{"compound": "tetragonal MgCdZn6S8", "space_group": "P-42m", "method": "HSE06@PBE", "computed band gap Eg [eV]": 3.02}